Q: What does HISS+SOC give for Hf4NiGa (space group P4/mcc)?
A: The electronic density of states near the Fermi level (within about 0.4 eV) is 0.763 states/eV per atom.

Task: estimate the HSE06 result for Hf₅S₃Se₆Te (space group P3m1, no. 156).
Answer: electronic density of states near the Fermi level (within about 0.4 eV) 0.121 states/eV per atom

Q: What does LDA give for TaNb2Mo3 (space group I4/mmm)?
A: The electronic density of states near the Fermi level (within about 0.4 eV) is 0.706 states/eV per atom.

Q: What does TM give for MgAg2TeSe4 (space group Imma) (-0.5% biaxial strain in the (010) plane)?
A: The electronic density of states near the Fermi level (within about 0.4 eV) is 0.310 states/eV per atom.